DFT results

When Al/Ru-terminated RuAl(110) with adsorbed CH3CHCHC(CH3)O is calculated with detailed balance with unit sticking on RPBE//rev-vdW-DF2 (remark: the same calculation in rev-vdW-DF2 missed its lab check on binding energies), the log10 k_des(200 °C) in s⁻¹ is 10.7, the log10 k_des(300 °C) in s⁻¹ is 12.2 and the log10 k_des(400 °C) in s⁻¹ is 13.2.
We ran detailed balance with unit sticking on r2SCAN+rVV10//rev-vdW-DF2 on HCN on the Al-terminated (10-11) surface of Ni2Al3 (remark: the same calculation in rev-vdW-DF2 missed its lab check on binding energies) and found that its log10 k_des(200 °C) in s⁻¹ is -10.7, its log10 k_des(300 °C) in s⁻¹ is -5.8 and its log10 k_des(400 °C) in s⁻¹ is -2.4.